Simulation summary

ordered MgHf0.5Zr0.5N2 in P2/m, monoclinic, under biaxial strain of +2% in the (001) plane, other dimensions fixed / HSE06 hybrid DFT / mean nearest-neighbor separation: 2.245 Å / distance from zirconium to the closest atom in its first coordination shell: 2.226 Å / longest Zr bond length in the first coordination shell: 2.230 Å
V3Zn2 in I4/mmm, tetragonal / N12 / lowest zone-center optical phonon frequency (negative if imaginary): 111.2 cm^-1
Tl2YBiS4 in Cmmm, orthorhombic, 62% unlike-species pairs, P2/m ordering / DFT (PBEsol) / atomic volume: 24.4 A^3/atom
ordered Zr1.5Ti0.5CSn in P3m1, trigonal / DFT-LDA / near-Fermi-level density of states (DOS, window half-width ≈ 0.2 eV): 0.433 states/eV per atom